We ran r²SCAN+rVV10 on ZrCl4 on NH-covered TiN(111) (θ = 1 ML NH, next-layer N sites) (adsorbed as the whole molecule, 1.08 per square nanometre) (remark: an idealized termination) and found that its Bader net charge on the adsorbed molecule or its fragments is -0.20 e and its adsorbate-induced work function change is 3.34 eV.
We ran rev-vdW-DF2 on Ru(PF3)4 adspecies on the Al termination of RuAl(100) (remark: some starts fell apart, so it may be short-lived) and found that its net adsorbate charge (Bader partitioning of the electron density) is -2.02 e, its ΔΦ upon adsorption (1 adsorbate per 1.61 nm²) is 0.98 eV and its ω_max of the adsorbate (harmonic) is 863 cm^-1.